Compound & Symmetry & Theory & Largest long-lived d-shell local moment in the paramagnetic state [Bohr magnetons] & Largest equal-time local magnetic moment of any d shell [Bohr magnetons] & Mass enhancement factor \\
\hline
Ni$_{2}$PtAl$_{3}$ & P3m1 & PBEsol+DMFT & 0.090 & 0.980 & 1.208 \\